Calculated properties

Ru(0001) slab with an ordered (2×2) overlayer of O adatoms in threefold hcp positions (¼ monolayer), surface Ru atom (bonded to 9 Ru, and to C of the adsorbate; 1.2 Å below the adsorbate-free surface's top heavy atom) beside intact adsorbed Pt(MeCp)Me3, 0.99 nm⁻² coverage by RPBE ΔSCF on r2SCAN+rVV10 geometries (remark: its lab check passed, but had no case like this; partly dissociated, with a bond stretched by over 18%) → binding energy of the Ru 3d5/2 photoemission line (zero at the Fermi level, calibrated using one measured line) 279.61 eV, Ru 3d5/2 binding energy shift relative to the substrate peak -0.38 eV